Simulation summary

We ran HISS + transition-state theory with r²SCAN prefactors on oxygen vacancy in amorphous indium–gallium oxide (In:Ga atomic ratio 1:5) (remark: a learned potential made the glass; not checked against measurements) and found that its sample-to-sample spread (σ) of the diffusion activation energy Ea, q = +2, over 100–400 °C is 0.25 eV.